Task: estimate the r²SCAN+rVV10 result for LiCuCdSiSe2S2 (space group C2).
Answer: volume per atom 21.3 Å³ per atom